First-principles data

At the PBEsol level, the (101) facet of tetragonal RuSn2 [I4/mcm, tetragonal] (4.2 Å thick) shows a work function φ of 4.5 eV.

According to r²SCAN, C38-type manganese aluminum germanide has a total magnetic moment per atom of 0.7 Bohr magnetons per atom. Experimentally, MnAlGe (P4/nmm) has a saturation moment per atom of 0.567 μB (Cu2Sb type).

According to PBE+D3, tetragonal ordered Cd0.5Hg0.5Te [P-4m2, tetragonal] (remark: doubtful) has a GH of 9.14 GPa, an E_VRH of 25.45 GPa, a polycrystalline Poisson's ratio ν (Hill average) of 0.392, a longitudinal wave speed cL in a polycrystal of 2.780 km/s, a transverse elastic wave velocity in the polycrystal of 1.173 km/s and an elastic-constant Debye temperature TD of 120.2 K.

At the EAM (force field) level, monoclinic TiMo6 [C2/m, monoclinic] shows a volume per atom of 16 Å3/atom.

According to PET-OMAD-S (machine-learned potential), the (001) surface of wolframite InTaO4 [P2/c] (5.2 Å film) has an E_surf of 1.3 J/m².

At the r²SCAN level, tetragonal Ag2TlInI4 [I422, tetragonal] (remark: doubtful: it includes the strain energy of another functional's geometry) shows an E_mix (ref. AgTlI2 and AgInI2, both I4/mcm) of 0.249 meV per atom.

At the LDA level, rhombohedral HfNbCN [R3m, rhombohedral] shows an E_f of -1.4 eV/atom.

At the WC level, the (001) surface of B20 CoSi [P213] (8.8 Å film) shows a work function φ of 4.5 eV. In the lab, CoSi (P213) shows a work function of 4.87 eV (polycrystal).

According to PBE, a film with its surfaces parallel to the (111) planes of Be2B (diberyllium boride) (ca. 11 Å thick, outermost beryllium exchanged for titanium) has a work function φ of 3.8 eV.

At the PBE level, monoclinic GaPb2Sn2 [P2/c, monoclinic] (remark: doubtful: it includes the strain energy of another functional's geometry) shows an E_f of 0.1 eV/atom.

At the PBEsol level, Zr_{Sc} (site 1 of 2) in tetragonal YSc2InN4 [P4mm, tetragonal] (1 in every 8 substituted) shows a length of lattice vector a of 3.273 angstrom, a c-axis lattice parameter of 9.285 angstrom, a mean distance between the dopant and its 6 nearest neighbours of 2.267 angstrom and a ΔV/V (per-atom volumes) of 0.221 %.

At the AM05 level, neutral v_{Te} (site 6 of 6) in trigonal CdHg3Zn2Te6 [P3m1, trigonal] (36-atom supercell, referenced to the pure elements) (remark: doubtful: it includes the strain energy of another functional's geometry) shows an E_f of 1.6 eV.